Q: What does PBEsol ΔSCF on r2SCAN+rVV10 geometries give for a C atom (in a molecule with no bond to the surface; bonded to 3 H and C) of intact adsorbed EtOH on hydroxylated α-Al2O3(0001) (15.3 bridging OH/nm²) (coverage 0.73 per nm²) (remark: not checked against measurements)?
A: The core-level C 1s binding-energy shift (relative to C bonded to 3 H and C in gaseous EtOH) is -1.03 eV.

Q: What does r2SCAN ΔSCF on r2SCAN+rVV10 geometries give for a C atom (in CO; bonded to O, and to Ru of the surface) of reacted COS (split into CO (on Ru) and S (on Ru)) on Ru(0001), with a quarter layer of O in hcp hollows (2×2) (coverage 0.99 per nm²) (remark: not checked against measurements; other products may be lower)?
A: The core-level C 1s binding-energy shift (relative to C bonded to O and S in gaseous COS, after adding the adsorbate-free surface's work function) is -4.61 eV, the initial-state part of the C 1s shift (relative to C bonded to O and S in gaseous COS, after adding the adsorbate-free surface's work function) is -0.81 eV and the final-state (screening) part of the C 1s shift (relative to C bonded to O and S in gaseous COS, after adding the adsorbate-free surface's work function) is -3.80 eV.

Task: estimate the PBEsol ΔSCF on r2SCAN+rVV10 geometries result for a C atom (in C2F3O2; bonded to 3 F and C) of reacted CF3COOH (split into C2F3O2 (on Si) and H (on O)) on SiO2 (amorphous, dried, strained and exposed Si, free OH: 1.4/nm²) (coverage 0.69 per nm²) (remark: not checked against measurements; one small patch, and a learned potential made the glass; the surface is metastable, as it has a lower form; other products may be lower).
Answer: core-level C 1s binding-energy shift (relative to C bonded to 3 F and C in gaseous CF3COOH) -0.55 eV

Task: estimate the r2SCAN ΔSCF on r2SCAN+rVV10 geometries result for a C atom (bonded to 2 H and 2 C; one of 2 alike) of intact adsorbed 3-hexyne on pristine molybdenum (110) substrate (coverage 0.89 per nm²) (remark: not checked against measurements).
Answer: core-level C 1s binding-energy shift (relative to C bonded to 2 H and 2 C in gaseous hexyne, after adding the adsorbate-free surface's work function) -1.77 eV, initial-state part of the C 1s shift (relative to C bonded to 2 H and 2 C in gaseous hexyne, after adding the adsorbate-free surface's work function) 1.02 eV and final-state (screening) part of the C 1s shift (relative to C bonded to 2 H and 2 C in gaseous hexyne, after adding the adsorbate-free surface's work function) -2.79 eV

Task: estimate the HSE06 ΔSCF on r2SCAN+rVV10 geometries result for a C atom (bonded to 2 H and 2 C; 0.3 Å above the adsorbate-free surface's top heavy atom) of intact adsorbed BuSH on amorphous HfO2 with 6.7 OH groups/nm² (coverage 0.84 per nm²) (remark: not checked against measurements; one small patch, and a learned potential made the glass).
Answer: core-level C 1s binding-energy shift (relative to C bonded to 2 H and 2 C in gaseous BuSH, 1.52 and 1.53 Å from its heavy neighbours) -0.89 eV